First-principles data

Calculations on an H atom (neighbours In at 1.87 Å (which has 4 O), Zn at 1.88 Å (3 O), Zn at 2.23 Å (4 O); nearest O at 2.46 and 2.58 Å) at an O vacancy holding one H (charge +1; as H on metal; the missing O was bonded to 2 In and 2 Zn; nearest metals In at 2.0 Å, Zn at 2.2 Å, Zn at 2.2 Å, In at 2.6 Å and Zn at 3.2 Å) in InGaZnO4 in the amorphous phase with LAK on r²SCAN geometries (remark: such values missed their lab check, which had only other elements; a learned potential made the glass) yield a quadrupole coupling C_Q of ²H of -0.035 MHz and a field-gradient asymmetry η of 0.81.

Calculations on an H atom (of a hydroxyl; nearest O at 0.973 and 2.82 Å; its O has Zn at 1.94 Å (which has 4 O), Zn at 2.07 Å (4 O), In at 2.38 Å (6 O)) at interstitial H (charge -1; as a hydroxyl; nearest metals In at 2.4 Å, Zn at 2.5 Å, Zn at 2.6 Å, Zn at 2.8 Å and Zn at 2.9 Å) in amorphous In-Zn-O with In:Zn = 1:3 with HSE06 on r²SCAN geometries (remark: such values missed their lab check, which had only other elements; a learned potential made the glass; it may ionize in a larger cell; metals trap two of the electrons, and in HSE06 such forms are almost never as stable as charge +1; includes a lasting rearrangement of the glass) yield a quadrupole coupling C_Q of ²H of 0.275 MHz and a field-gradient asymmetry η of 0.03.

Calculations on an H atom (of a hydroxyl; nearest O at 0.969 and 2.57 Å; its O has Zn at 2.01 Å (which has 4 O), Zn at 2.09 Å (4 O), Zn at 2.18 Å (4 O)) at interstitial H (charge +1; as a hydroxyl; nearest metals Zn at 2.6 Å, Zn at 2.7 Å, Zn at 2.8 Å, Zn at 3.0 Å and Zn at 3.0 Å) in amorphous Ga-Zn oxide (Ga:Zn = 1:5) with HSE06 on r²SCAN geometries (remark: such values missed their lab check, which had only other elements; a learned potential made the glass; includes a lasting rearrangement of the glass) yield a quadrupole coupling C_Q of ²H of 0.293 MHz and a field-gradient asymmetry η of 0.02.

Calculations on an H atom (neighbours In at 1.73 Å (which has 4 O), In at 2.20 Å (5 O); nearest O at 2.26 and 2.60 Å) at interstitial H (charge -1; as H on metal; nearest metals In at 1.7 Å, In at 2.2 Å, Zn at 2.3 Å, Zn at 3.4 Å and In at 3.5 Å) in amorphous mixed oxide of indium, gallium and zinc in the atomic proportions 10:1:1 with HSE06 on r²SCAN geometries (remark: such values missed their lab check, which had only other elements; a learned potential made the glass; usually not the lowest form at this charge; includes a lasting rearrangement of the glass) yield a quadrupole coupling C_Q of ²H of 0.063 MHz and a field-gradient asymmetry η of 0.19.

Calculations on an H atom (neighbours Zn at 1.68 Å (which has 4 O), Zn at 1.76 Å (4 O), Zn at 1.94 Å (4 O); nearest O at 2.44 and 2.50 Å) at interstitial H (charge -1; as H on metal; nearest metals Zn at 1.7 Å, Zn at 1.8 Å, Zn at 1.9 Å, In at 3.3 Å and In at 3.3 Å) in amorphous mixed oxide of indium, gallium and zinc in the atomic proportions 5:1:3 with HSE06 on r²SCAN geometries (remark: such values missed their lab check, which had only other elements; a learned potential made the glass; usually not the lowest form at this charge) yield a quadrupole coupling C_Q of ²H of -0.037 MHz and a field-gradient asymmetry η of 0.62.

Calculations on an H atom (neighbours Ga at 1.58 Å (which has 4 O); nearest O at 2.56 and 2.61 Å; H at 2.16 Å) at an O vacancy holding two H (charge 0; as two H on metals; the missing O was bonded to 2 Ga and 1 Zn; nearest metals Ga at 1.9 Å, Zn at 1.9 Å, Ga at 2.2 Å, Ga at 2.8 Å and In at 3.6 Å) in amorphous In-Ga-Zn oxide (In:Ga:Zn = 2:1:1) with LAK on r²SCAN geometries (remark: such values missed their lab check, which had only other elements; a learned potential made the glass; includes a lasting rearrangement of the glass) yield a quadrupole coupling C_Q of ²H of 0.074 MHz and a field-gradient asymmetry η of 0.10.

With HSE06 on r²SCAN geometries, we obtain for an H atom (neighbours Ga at 1.82 Å (which has 4 O), In at 1.86 Å (5 O); nearest O at 2.20 and 2.41 Å) at interstitial H (charge -1; as H on metal; nearest metals Ga at 1.8 Å, In at 1.9 Å, Ga at 2.8 Å, In at 3.1 Å and In at 3.3 Å) in amorphous mixed oxide of indium, gallium and zinc in the atomic proportions 2:2:1 (remark: such values missed their lab check, which had only other elements; a learned potential made the glass; usually not the lowest form at this charge) a quadrupole coupling C_Q of ²H of 0.044 MHz and a field-gradient asymmetry η of 0.51.

With HSE06 on r²SCAN geometries, we obtain for an H atom (neighbours Zn at 1.78 Å (which has 4 O), In at 1.93 Å (5 O), Zn at 2.01 Å (4 O); nearest O at 2.31 and 2.56 Å) at interstitial H (charge -1; as H on metal; nearest metals Zn at 1.8 Å, In at 1.9 Å, Zn at 2.0 Å, Zn at 3.0 Å and In at 3.1 Å) in amorphous In-Zn-O with In:Zn = 1:1 (remark: such values missed their lab check, which had only other elements; a learned potential made the glass; it may ionize in a larger cell; usually not the lowest form at this charge) a quadrupole coupling C_Q of ²H of 0.052 MHz and a field-gradient asymmetry η of 0.32.